Calculated properties

r2SCAN+rVV10 run on (111) crystal plane of beta-phase PbF2, as a surface, top Pb atom (originally bonded to 7 F) carrying 1 Cl (the surface has 1 F fewer), surface unit cell of 1.35 nm² finished: net Bader charge on the Pb atom = 1.55 e, Pb atom outward displacement = -0.16 Å, shortest Pb–surface bond length = 2.40 Å, remaining back-bond count of the Pb atom to the surface = 6
r2SCAN run on CaF2 (space group Fm-3m), Pb on Ca's site (remark: this charge state isn't settled) finished: net atomic charge of Pb from Bader analysis, defect charge state -4 = -1.17 e
r2SCAN run on rhombohedral lanthanum aluminate, Pb replacing Al finished: net atomic charge of Pb from Bader analysis, defect charge state +1 = 2.25 e, net atomic charge of Pb from Bader analysis, defect charge state -1 = 1.33 e